First-principles data

crystal, space group, method, mean spins with what they induce (Cr) [μB]
Ag2Cr2TiS6, P-31m, r2SCAN, 3